Computed values

compound  space group  theory  result
ZnCoF6  P-31c  r²SCAN+U  per-atom electron population of the occupied Zn(3d) states 9.9; DOS-weighted average of E − E_VBM over occupied Zn 3d states -2.84 eV; per-atom electron population of the occupied Co(3d) states 6.7; DOS-weighted average of E − E_VBM over occupied Co 3d states -3.54 eV; per-atom electron population of the occupied F(2p) states 5.6; DOS-weighted average of E − E_VBM over occupied F 2p states -2.35 eV
Cs2KCoF6  Immm  r²SCAN+U  per-atom electron population of the occupied Cs(5p) states 6.0; DOS-weighted average of E − E_VBM over occupied Cs 5p states -5.19 eV; per-atom electron population of the occupied K(3p) states 6.0; DOS-weighted average of E − E_VBM over occupied K 3p states -10.26 eV; per-atom electron population of the occupied Co(3d) states 6.6; DOS-weighted average of E − E_VBM over occupied Co 3d states -4.20 eV
Zn5Zr3  #38  r2SCAN meta-GGA  per-atom electron population of the occupied Zr(4d) states 3.6; normalized first moment of the occupied Zr 4d projected density of states about E_F -1.67 eV; per-atom electron population of the occupied Zn(3d) states 9.9; normalized first moment of the occupied Zn 3d projected density of states about E_F -7.35 eV
CuOSbTe  #57  r2SCAN meta-GGA  per-atom electron population of the occupied Cu(3d) states 9.8; normalized first moment of the occupied Cu 3d projected density of states about E_F -2.74 eV; per-atom electron population of the occupied Sb(5s) states 1.7; normalized first moment of the occupied Sb 5s projected density of states about E_F -8.76 eV; per-atom electron population of the occupied Sb(5p) states 1.8; normalized first moment of the occupied Sb 5p projected density of states about E_F -5.17 eV
AgBr6CeK2  #14  r²SCAN+U  per-atom electron population of the occupied K(3p) states 6.0; DOS-weighted average of E − E_VBM over occupied K 3p states -13.16 eV; per-atom electron population of the occupied Ag(4d) states 9.9; DOS-weighted average of E − E_VBM over occupied Ag 4d states -2.41 eV; per-atom electron population of the occupied Ce(5d) states 1.6; per-atom electron population of the occupied Ce(4f) states 1.2
SrCa2WO6  R3  r2SCAN meta-GGA  per-atom electron population of the occupied W(5d) states 3.0; DOS-weighted average of E − E_VBM over occupied W 5d states -3.83 eV; per-atom electron population of the occupied O(2p) states 5.1; DOS-weighted average of E − E_VBM over occupied O 2p states -1.75 eV
B2BaO6Y  #148  r2SCAN meta-GGA  per-atom electron population of the occupied O(2p) states 4.9; normalized first moment of the occupied O 2p projected density of states about E_F -2.57 eV
NpRh3Zn2  P-3m1  r2SCAN meta-GGA  per-atom electron population of the occupied Zn(3d) states 10; normalized first moment of the occupied Zn 3d projected density of states about E_F -7.26 eV
MgRh2Sn2  P4/mbm  r2SCAN meta-GGA  per-atom electron population of the occupied Rh(4d) states 8.6; normalized first moment of the occupied Rh 4d projected density of states about E_F -2.78 eV; per-atom electron population of the occupied Sn(5s) states 1.4; normalized first moment of the occupied Sn 5s projected density of states about E_F -8.51 eV; per-atom electron population of the occupied Sn(5p) states 2.8; normalized first moment of the occupied Sn 5p projected density of states about E_F -3.95 eV
CH6MnN10  #14  r²SCAN+rVV10  per-atom electron population of the occupied H(1s) states 0.5; DOS-weighted average of E − E_VBM over occupied H 1s states -7.12 eV
Br6CsLaSr  #163  r²SCAN+rVV10  per-atom electron population of the occupied Cs(5p) states 6.0; DOS-weighted average of E − E_VBM over occupied Cs 5p states -6.05 eV; per-atom electron population of the occupied La(5d) states 1.6; per-atom electron population of the occupied La(4f) states 0.2; DOS-weighted average of E − E_VBM over occupied La 4f states -0.40 eV; per-atom electron population of the occupied Br(4p) states 5.6
Au5La5Pd2  #12  r2SCAN meta-GGA  per-atom electron population of the occupied La(5d) states 2.1; normalized first moment of the occupied La 5d projected density of states about E_F -2.46 eV; per-atom electron population of the occupied La(4f) states 0.2; normalized first moment of the occupied La 4f projected density of states about E_F -2.43 eV; per-atom electron population of the occupied Pd(4d) states 9.3; normalized first moment of the occupied Pd 4d projected density of states about E_F -3.17 eV
BiO19Ta7  #188  r2SCAN meta-GGA  per-atom electron population of the occupied Bi(6s) states 1.9; DOS-weighted average of E − E_VBM over occupied Bi 6s states -7.93 eV; per-atom electron population of the occupied Bi(6p) states 1.1; DOS-weighted average of E − E_VBM over occupied Bi 6p states -3.58 eV; per-atom electron population of the occupied Ta(5d) states 2.3; DOS-weighted average of E − E_VBM over occupied Ta 5d states -3.87 eV
Cs6HgS4  #186  r²SCAN+rVV10  per-atom electron population of the occupied Cs(5p) states 6.0; DOS-weighted average of E − E_VBM over occupied Cs 5p states -8.21 eV; per-atom electron population of the occupied Hg(5d) states 10; DOS-weighted average of E − E_VBM over occupied Hg 5d states -5.50 eV; per-atom electron population of the occupied S(3p) states 5.3; DOS-weighted average of E − E_VBM over occupied S 3p states -0.56 eV
Sb4O5F2  P21  r²SCAN+rVV10  per-atom electron population of the occupied Sb(5s) states 1.6; DOS-weighted average of E − E_VBM over occupied Sb 5s states -6.18 eV; per-atom electron population of the occupied Sb(5p) states 1.5; DOS-weighted average of E − E_VBM over occupied Sb 5p states -3.81 eV; per-atom electron population of the occupied O(2p) states 5.0; DOS-weighted average of E − E_VBM over occupied O 2p states -3.39 eV
KLi2PS4  #121  r2SCAN meta-GGA  per-atom electron population of the occupied K(3p) states 6.0; DOS-weighted average of E − E_VBM over occupied K 3p states -12.43 eV; per-atom electron population of the occupied P(3p) states 2.8; per-atom electron population of the occupied S(3p) states 4.9; DOS-weighted average of E − E_VBM over occupied S 3p states -1.87 eV
F6S  #12  r²SCAN+rVV10  per-atom electron population of the occupied S(3p) states 1.1; DOS-weighted average of E − E_VBM over occupied S 3p states -6.67 eV; per-atom electron population of the occupied F(2p) states 5.4; DOS-weighted average of E − E_VBM over occupied F 2p states -2.34 eV
A-site-ordered perovskite CeCr4Cu3O12  -  r²SCAN+U  per-atom electron population of the occupied Ce(5d) states 1.3; normalized first moment of the occupied Ce 5d projected density of states about E_F -4.52 eV; per-atom electron population of the occupied Ce(4f) states 0.9; normalized first moment of the occupied Ce 4f projected density of states about E_F -2.21 eV; per-atom electron population of the occupied Cu(3d) states 9.2; normalized first moment of the occupied Cu 3d projected density of states about E_F -3.12 eV
AgBaPdSb2  #119  r²SCAN+rVV10  per-atom electron population of the occupied Sb(5s) states 1.7; normalized first moment of the occupied Sb 5s projected density of states about E_F -9.72 eV; per-atom electron population of the occupied Sb(5p) states 3.9; normalized first moment of the occupied Sb 5p projected density of states about E_F -3.14 eV
Ca2Ga3Pt  #8  r2SCAN meta-GGA  per-atom electron population of the occupied Pt(5d) states 9.2; normalized first moment of the occupied Pt 5d projected density of states about E_F -3.31 eV; per-atom electron population of the occupied Ga(4s) states 1.3; normalized first moment of the occupied Ga 4s projected density of states about E_F -6.41 eV; per-atom electron population of the occupied Ga(4p) states 2.5; normalized first moment of the occupied Ga 4p projected density of states about E_F -2.72 eV
Pt3ScZn2  #164  r2SCAN meta-GGA  per-atom electron population of the occupied Sc(3d) states 1.9; normalized first moment of the occupied Sc 3d projected density of states about E_F -3.35 eV; per-atom electron population of the occupied Pt(5d) states 9.2; normalized first moment of the occupied Pt 5d projected density of states about E_F -3.54 eV; per-atom electron population of the occupied Zn(3d) states 10; normalized first moment of the occupied Zn 3d projected density of states about E_F -7.46 eV
GeLa4Te3  #139  r²SCAN+rVV10  per-atom electron population of the occupied La(5d) states 2.1; per-atom electron population of the occupied La(4f) states 0.2; normalized first moment of the occupied La 4f projected density of states about E_F -2.04 eV; per-atom electron population of the occupied Ge(4s) states 1.4; normalized first moment of the occupied Ge 4s projected density of states about E_F -7.73 eV; per-atom electron population of the occupied Ge(4p) states 3.1
Cu2NiS4Sb  #121  r2SCAN meta-GGA  per-atom electron population of the occupied Sb(5p) states 2.5; per-atom electron population of the occupied S(3p) states 4.7; normalized first moment of the occupied S 3p projected density of states about E_F -4.48 eV
C4Ca3Ni  #12  r2SCAN meta-GGA  per-atom electron population of the occupied Ni(3d) states 8.9; normalized first moment of the occupied Ni 3d projected density of states about E_F -2.50 eV; per-atom electron population of the occupied C(2p) states 3.5; normalized first moment of the occupied C 2p projected density of states about E_F -5.01 eV
Ni14AlGe  P4/mmm  r2SCAN meta-GGA  per-atom electron population of the occupied Ni(3d) states 8.8; normalized first moment of the occupied Ni 3d projected density of states about E_F -2.29 eV; per-atom electron population of the occupied Al(3p) states 2.5; normalized first moment of the occupied Al 3p projected density of states about E_F -4.42 eV; per-atom electron population of the occupied Ge(4s) states 1.5; normalized first moment of the occupied Ge 4s projected density of states about E_F -10.03 eV
MnO12P4  #4  r²SCAN+U  per-atom electron population of the occupied Mn(3d) states 4.7; DOS-weighted average of E − E_VBM over occupied Mn 3d states -4.77 eV; per-atom electron population of the occupied P(3p) states 1.1; DOS-weighted average of E − E_VBM over occupied P 3p states -6.13 eV; per-atom electron population of the occupied O(2p) states 4.9; DOS-weighted average of E − E_VBM over occupied O 2p states -3.52 eV
Br2Cl4IrRb2  #139  r²SCAN+rVV10  per-atom electron population of the occupied Rb(4p) states 6.0; normalized first moment of the occupied Rb 4p projected density of states about E_F -9.47 eV; per-atom electron population of the occupied Ir(5d) states 7.2; normalized first moment of the occupied Ir 5d projected density of states about E_F -2.92 eV; per-atom electron population of the occupied Br(4p) states 5.3; normalized first moment of the occupied Br 4p projected density of states about E_F -2.13 eV
FeIr4Ru  #36  r2SCAN meta-GGA  per-atom electron population of the occupied Fe(3d) states 6.5; normalized first moment of the occupied Fe 3d projected density of states about E_F -3.50 eV; per-atom electron population of the occupied Ru(4d) states 7.2; normalized first moment of the occupied Ru 4d projected density of states about E_F -3.19 eV; per-atom electron population of the occupied Ir(5d) states 7.9; normalized first moment of the occupied Ir 5d projected density of states about E_F -3.83 eV
Ge13MnPSi17  #6  r2SCAN meta-GGA  per-atom electron population of the occupied Si(3p) states 2.7; DOS-weighted average of E − E_VBM over occupied Si 3p states -3.80 eV; per-atom electron population of the occupied P(3p) states 3.9; DOS-weighted average of E − E_VBM over occupied P 3p states -3.41 eV
AgCoO8S2  #12  r²SCAN+U  per-atom electron population of the occupied Ag(4d) states 9.5; normalized first moment of the occupied Ag 4d projected density of states about E_F -2.73 eV; per-atom electron population of the occupied Co(3d) states 7.1; normalized first moment of the occupied Co 3d projected density of states about E_F -2.69 eV; per-atom electron population of the occupied S(3p) states 1.2; normalized first moment of the occupied S 3p projected density of states about E_F -7.02 eV
Ba2F4MoO3  #9  r2SCAN meta-GGA  per-atom electron population of the occupied F(2p) states 5.8; DOS-weighted average of E − E_VBM over occupied F 2p states -1.42 eV
CoO6PdY2  #14  r²SCAN+U  per-atom electron population of the occupied Y(4d) states 1.2; DOS-weighted average of E − E_VBM over occupied Y 4d states -3.50 eV; per-atom electron population of the occupied Co(3d) states 7.1; DOS-weighted average of E − E_VBM over occupied Co 3d states -2.76 eV; per-atom electron population of the occupied Pd(4d) states 7.9; DOS-weighted average of E − E_VBM over occupied Pd 4d states -3.88 eV